Calculated properties

Calculations on the neutral V_Zn defect (site 3 of 5) in MgZn5S2Se4 in Cm, No. 8 (24-atom supercell, referenced to the pure elements) with PET-OMat-S (machine-learned potential) yield an E_form of 3.8 eV.
With PBEsol, we obtain for the neutral V_Ag defect in AgAt in F-43m, No. 216 (At-rich case, periodic cell with 32 atoms) an E_form of -0.2 eV.
With MACE-MPA-0 (machine-learned potential), we obtain for the neutral Ta_i defect in TiHfTaSe6 (titanium hafnium tantalum selenide) in P3m1, No. 156 (36-atom supercell, referenced to the pure elements) (remark: doubtful: it includes the strain energy of another functional's geometry) an E_form of -0.9 eV.
Calculations on the neutral Mo_Pt defect (site 5 of 5) in intermetallic MoCoPt14 in P4/mmm, No. 123 (32-atom supercell, referenced to the pure elements) with BLYP (remark: doubtful: it includes the strain energy of another functional's geometry) yield an E_form of -0.9 eV.
Calculations on the neutral V_Pd defect (8-fold site) in intermetallic LaPd4Zn in Cmmm, No. 65 (36-atom supercell, referenced to the pure elements) with PET-OMat-S (machine-learned potential) yield an E_form of 1.6 eV.
Calculations on the neutral V_Se defect in Y4TeSe2 in R-3m, No. 166 (28-atom supercell, referenced to the pure elements) with MS0 (remark: doubtful: it includes the strain energy of another functional's geometry) yield an E_form of 4.2 eV.
With r2SCAN, we obtain for the neutral V_P defect in KH3Cu2P2O8F2 in C2/m, No. 12 (36-atom supercell, referenced to the pure elements) an E_form of 11.0 eV.
With LDA, we obtain for the neutral V_Zn defect in intermetallic Sc3Co2Zn3 in P-62m, No. 189 (24-atom supercell, referenced to the pure elements) (remark: doubtful: it includes the strain energy of another functional's geometry) an E_form of 1.5 eV.
With SOGGA11, we obtain for the neutral Sn_Ag defect (site 1 of 3) in intermetallic Ag3In4Sn in P3m1, No. 156 (32-atom supercell, referenced to the pure elements) (remark: doubtful: it includes the strain energy of another functional's geometry) an E_form of 0.1 eV.
With r2SCAN, we obtain for a neutral Cd vacancy (site 1 of 4) in Cd7S5Se2 in I-4m2 (28-atom cell, from the pure elements) an E_form of 4.2 eV.
Calculations on the neutral Ti_Bi defect in TiBiSe2 (titanium bismuth selenide) in P-6m2, No. 187 (36-atom supercell, referenced to the pure elements) with PBEsol (remark: doubtful) yield an E_form of -0.3 eV.
Calculations on the neutral V_Te defect (site 2 of 2) in a sheet of Mo2SSeTe2 (36-atom supercell, referenced to the pure elements) with LDA (remark: doubtful: it includes the strain energy of another functional's geometry) yield an E_form of 2.4 eV.
Calculations on the neutral Al_Ge defect in LaAlGe (lanthanum aluminum germanide) in P63/mmc, No. 194 (48-atom supercell, referenced to the pure elements) with PET-OMAD-S (machine-learned potential) yield an E_form of 0.8 eV.
With LDA, we obtain for the neutral Al_In defect in InAl3As4 (indium aluminum arsenide) in P3m1, No. 156 (32-atom supercell, referenced to the pure elements) (remark: doubtful: it includes the strain energy of another functional's geometry) an E_form of -0.6 eV.
With r2SCAN, we obtain for the neutral Ag_Cu defect in intermetallic AgCu4Sn in F-43m, No. 216 (24-atom supercell, referenced to the pure elements) an E_form of 0.5 eV.
Calculations on the neutral Al_Fe defect in intermetallic TaRuFeAl in F-43m, No. 216 (32-atom supercell, referenced to the pure elements) with PET-OMat-S (machine-learned potential) yield an E_form of 1.1 eV.